Calculated properties

## substitutional Ga on the Ti site in amorphous TiB<sub>2</sub>, unweighted average over sites
DFT (r2SCAN) results
remark: not checked against measurements; a learned potential made the glass; some hops end in hardly any well; some hops differ from the host atom's; sites were chosen for an easy hop of the host's atom
vacancy-assisted diffusion activation energy measured from the Ti self-diffusion value (difference of migration barriers, less the binding to the vacancy): -1.33 eV